Calculated properties

| Compound | Symmetry | Case | Theory | Median phonon MFP for thermal transport [nm] | Thermal-conductivity-weighted median phonon group velocity [km/s] | Median relaxation time τ of the heat carriers [ps] |
|---|---|---|---|---|---|---|
| VMg2O3 | Immm | at a temperature of 300 K | r²SCAN+U | 56 | 5.1 | 11 |
| NbO2 | C2/m | at 300 K | DFT-r2SCAN | 53 | 3.0 | 13 |
| GaY3O6 | Cmc21 | at a temperature of 600 K | DFT-r2SCAN | 20 | 3.3 | 4.9 |
| BiMn3B4O12 | C2 | at a temperature of 300 K | r²SCAN+U | 12 | 2.6 | 6.8 |
| half-Heusler BiPdGd | - | at a temperature of 600 K | r²SCAN+rVV10 | 15 | 1.9 | 6.2 |
| PdSiSeS2 | C2/m | at a temperature of 300 K | r²SCAN+rVV10 | 55 | 2.6 | 18 |
| InS (indium(II) sulfide) | P63/mmc | at a temperature of 600 K | r²SCAN+rVV10 | 35 | 1.9 | 17 |
| MnPd2 | Pnma | at 600 K | DFT-r2SCAN | 5.3 | 2.3 | 2.1 |